The (010) surface of Mg3RhSn (Cmcm) was studied in DFT (r2SCAN), where its specific surface energy equals 0.9 J/m^2.

Within r2SCAN+rVV10, a (211)-oriented In<sub>16</sub>Cd<sub>7</sub>ReGe<sub>8</sub>As<sub>32</sub> surface (I-42m) is found to have a specific surface energy of 0.8 J/m^2.

The (110) surface of Cs2P3 (Fmmm) was studied in r2SCAN+rVV10, where its specific surface energy equals 0.2 J/m^2.

Within DFT (r2SCAN), the (30-1) surface of La6Ir3Zn (P21/m) is found to have a specific surface energy of 0.7 J/m^2.

The (100) surface of Ba7TiW8O32 (I-4) was studied in DFT (r2SCAN), where its specific surface energy equals 0.9 J/m^2.

Within DFT (r2SCAN), a (11-20)-oriented LiGaGe-type ZnLiSb surface is found to have a specific surface energy of 0.5 J/m^2.

Within DFT (r2SCAN), a (10-12)-oriented MoScSi surface (P-62m) is found to have a specific surface energy of 2.0 J/m^2.

a (001)-oriented Hf<sub>8</sub>Cr<sub>8</sub>CdAg<sub>7</sub>S<sub>32</sub> surface (Fmm2) was studied in DFT (r2SCAN), where its specific surface energy equals 0.6 J/m^2.